At the r2SCAN + Landauer transport level, Ni solute at the fcc Rh Σ7 (321)[-111] STGB (substituting for Rh, 3.7 solute atoms per nm²) (remark: this method missed its lab check on pure metals' clean boundaries; what a magnetic solute adds depends strongly on the functional; the functionals differ on the solute's moment; may not be converged) shows a spin-up RA product of 0.883 fΩ m² and a RA of the spin-down channel alone of 0.962 fΩ m².

At the r2SCAN + Landauer transport level, Co at the grain boundary of a Σ5 (001) twist bicrystal of fcc Ir (substituting for Ir, 2.71 solute atoms per nm²) (remark: this method missed its lab check on pure metals' clean boundaries; the functionals differ widely on the added resistance; what a magnetic solute adds depends strongly on the functional; the functionals differ on the solute's moment; may not be converged) shows a spin-up RA product of 1.57 fΩ m² and a RA of the spin-down channel alone of 1.27 fΩ m².

At the LDA + Landauer transport level, the Mn impurity in a Σ3(110) twist boundary of BCC Mo (substituting for Mo, 1.19 solute atoms per nm²) (remark: the same calculation in r2SCAN missed its lab check on pure metals' clean boundaries; the functionals differ widely on the added resistance; what a magnetic solute adds depends strongly on the functional; the functionals differ on the solute's moment; may not be converged) shows a spin-up RA product of 1.57 fΩ m² and a RA of the spin-down channel alone of 1.53 fΩ m².

According to r2SCAN + Landauer transport, the Si-terminated fluorite CoSi2(111) / 4 atomic planes of hcp Ti(0001) / Si-terminated fluorite CoSi2(111) junction (listed from the bottom up, matched at 7:12:7 surface cells, strained by up to 1.5%, each crystal's close-packed rows turned from the last one's by 11° then 11°, the two leads aligned) (remark: this method missed its lab check on sharp joins of pure metals; an idealized interface; a layer is distorted or partly rebuilt) has a spin-up RA product of 9.27 fΩ m² and a RA of the spin-down channel alone of 9.39 fΩ m².

At the r2SCAN + Landauer transport level, Mn substituting for Co at the Σ3 (112)[1-10] symmetric tilt grain boundary in fluorite CoSi2 (2.89 solute atoms per nm²) (remark: this method missed its lab check on pure metals' clean boundaries; the solute changed the boundary's structure; what a magnetic solute adds depends strongly on the functional; may not be converged) shows a spin-up RA product of 4.53 fΩ m² and a RA of the spin-down channel alone of 4.05 fΩ m².

According to PBEsol + Landauer transport, Ru solute at the Σ13(320)[001] symmetric tilt grain boundary of fcc Cu (substituting for Cu, 4.34 solute atoms per nm²) (remark: the same calculation in r2SCAN missed its lab check on pure metals' clean boundaries; what a magnetic solute adds depends strongly on the functional; the functionals differ on the solute's moment; may not be converged; its magnetic state is unsure) has a spin-up RA product of 1.17 fΩ m² and a RA of the spin-down channel alone of 1.17 fΩ m².

At the PBEsol + Landauer transport level, Mo on the Ni site at the (101) twin boundary in MnP-type NiSi (0.99 solute atoms per nm²) (remark: the same calculation in r2SCAN missed its lab check on pure metals' clean boundaries; a lower structure may exist; what a magnetic solute adds depends strongly on the functional; the functionals differ on the solute's moment; may not be converged; its magnetic state is unsure) shows a spin-up RA product of 3.46 fΩ m² and a RA of the spin-down channel alone of 3.46 fΩ m².

At the PBEsol + Landauer transport level, substitutional Co on the Ni site at the Σ5(210)[001] symmetric tilt grain boundary of CsCl-type NiAl (1.36 solute atoms per nm²) (remark: the same calculation in r2SCAN missed its lab check on pure metals' clean boundaries; the solute hardly binds there; the solute's site lies off the boundary plane; what a magnetic solute adds depends strongly on the functional; the functionals differ on the solute's moment; may not be converged; its magnetic state is unsure) shows a spin-up RA product of 1.70 fΩ m² and a RA of the spin-down channel alone of 1.70 fΩ m².